{"formula": "a free-standing (101) film of 8 cation layers cut from polar orthorhombic (Pca21) HfO2", "case": "polar axis c, with 3 NH3 taken up on each face per 36 Å² cell", "xc": "r²SCAN on r²SCAN+rVV10 geometries", "remark": "not checked against measurements; it may have no barrier to the lower form; some molecules are loosely bound and turn easily; sensitive to the arrangement of H; only metastable", "vacuum level difference between the polar faces (positive minus negative) [eV]": -2.51}